Q: What does DFT (r2SCAN) give for the (11-20) SrMgZn2Ge2 surface (No. 164) (d_slab = 4.3 Å)?
A: The specific surface energy is 0.8 J m-2.

Q: What does PET-OMAD-S (machine-learned potential) give for a neutral Pd vacancy (site 2 of 5) in ZrPd14Bi (P4/mmm) (32-atom cell, from the pure elements)?
A: The energy of formation is 1.1 eV.

Q: What does DFT (r2SCAN) give for Ta2MnFe (No. 123)?
A: The net magnetic moment μ is 0.2 Bohr magnetons per atom.

Q: What does DFT (r2SCAN) give for a neutral Cu-on-Sn antisite (site 2 of 2) in Au4CuSn3 (P-6m2) (32-atom cell)?
A: The mean outward relaxation of the nearest neighbours around the defect is -0.118 Å and the maximum atomic displacement in the host lattice is 0.119 Å.

Q: What does mBEEF give for a neutral scandium-on-indium antisite in Sc2InN3 (No. 47) (48-site supercell, all Δμ = 0 relative to the elemental phases) (remark: doubtful: it includes the strain energy of another functional's geometry)?
A: The energy of formation is -4.8 eV.

Task: estimate the DFT (PBEsol) result for a neutral nickel-on-iridium antisite in Ru4IrNiAl4 (No. 99) (40-atom supercell).
Answer: mean density of states in a window of roughly ±0.4 eV centred on E_F 0.823 states/eV per atom

Task: estimate the GAM result for a 2D sheet of Zr2VS4Te2 (No. 8) (2-layer-thick film).
Answer: mean density of states in a window of roughly ±0.2 eV centred on E_F 0.564 states/eV per atom, spin polarisation in the vicinity of the Fermi level 78.50 % and maximum site-projected spin moment 1.700 μ_B

Q: What does MACE-MPA-0 (machine-learned potential) give for ScNiAl (P-62m)?
A: The atomic volume is 16 Å^3/atom.

Q: What does DFT (r2SCAN) give for Cs2CdGeO4 (I-4) (remark: doubtful)?
A: The m_h* (harmonic average over directions) is 3.464 m₀.

Q: What does SOGGA give for the (001) surface of α-GaBr2 (Pnna) (15.0 Å film) (remark: doubtful: it includes the strain energy of another functional's geometry)?
A: The specific surface energy is 0.0 J m-2.

Task: estimate the hybrid DFT (HSE06) result for Cs2KMoBrCl5 (No. 107).
Answer: theoretical bandgap 3.6 eV

Task: estimate the DFT (PBEsol) result for Ba2CaBiO6 (R-3) (remark: without LO-TO splitting).
Answer: highest-frequency Γ mode without LO–TO splitting 620 1/cm